First-principles data

DFT-PBEsol gives MgCu2Ga (Fm-3m, #225) a formation energy of -0.15 eV per atom.
MS0 predicts that ZrScRu2Co4C2 (I4/mmm, #139) (remark: doubtful: it includes the strain energy of another functional's geometry) has a formation energy of -0.22 eV per atom.
mBEEF predicts that LaCuPdIn (R3m) (remark: doubtful: it includes the strain energy of another functional's geometry) has a formation energy of -0.61 eV per atom.
r2SCAN+D4 gives Sr3N2 (C2/m, #12) a formation energy of -0.67 eV per atom. In the lab, Sr3N2 (phase not stated) shows a formation enthalpy of -93.4 kcal/mol (298 K).
hybrid DFT (HSE06) predicts that CsRbPdCuCl6 (I-4m2, #119) has a formation energy of -1.21 eV per atom.
SevenNet-0 (machine-learned potential) gives Fe2Co3Mn (P4mm, #99) a formation energy of 0.02 eV per atom.
hybrid DFT (HSE06) gives ordered Zr0.5Ti0.5S2 (Imma, #74) a formation energy of -1.58 eV per atom.
hybrid DFT (HSE06) gives InGa3N3As (P3m1, #156) (remark: doubtful: it includes the strain energy of another functional's geometry) a formation energy of -0.14 eV per atom.
DFT (LDA) gives CrMo2Ru6Si3 (Immm, #71) (remark: doubtful: it includes the strain energy of another functional's geometry) a formation energy of -0.19 eV per atom.
RPA@r2SCAN gives Na5LiO6 (R32, #155) a formation energy of -1.26 eV per atom.
r2SCAN+rVV10 predicts that GaInAl2O6 (P-3m1) has a formation energy of -2.64 eV per atom.
OFR2 gives Ba2CuAl2 (R-3m, #166) a formation energy of -0.22 eV per atom.
DFT-PBEsol predicts that ordered Cd0.25Zn0.75O (R3m, #160) has a formation energy of -1.32 eV per atom.
WC predicts that ScPtAs (F-43m, #216) has a formation energy of -1.14 eV per atom.
RPA@r2SCAN predicts that CdInPS (R3m) has a formation energy of -0.57 eV per atom.
DFT (r2SCAN) predicts that Ti3N4 (R-3m) has a formation energy of -1.49 eV per atom.
DFT (LDA) predicts that YScCSe (P6_3mc, #186) has a formation energy of -1.24 eV per atom.
PET-OMat-S (machine-learned potential) predicts that Ag3In (I4/mmm, #139) has a formation energy of -0.06 eV per atom.
rev-vdW-DF2 predicts that Ti2GaN (R-3m, #166) has a formation energy of -1.28 eV per atom.
r2SCAN+rVV10 gives Au2Ni4In2BC (I4/mmm, #139) a formation energy of 0.16 eV per atom.
MACE-MPA-0+D3(BJ) (machine-learned potential) gives Lu2NbPO8 (P-42m) a formation energy of -3.23 eV per atom.
PET-OMat-S (machine-learned potential) gives AlB2-type ScB2 a formation energy of -0.83 eV per atom. As measured, it has a formation enthalpy of -63.3 kcal/mol (298 K).
AM05 predicts that Ca3FeCu2O6 (C2/m) has a formation energy of -1.92 eV per atom.
DFT-PBEsol predicts that Mg5CdO6 (P-3m1, #164) has a formation energy of -2.46 eV per atom.